DFT results

2H-SiC, initial structure: wurtzite | Tersoff (force field) | total-energy difference E − E_R3m 0.00 meV atom⁻¹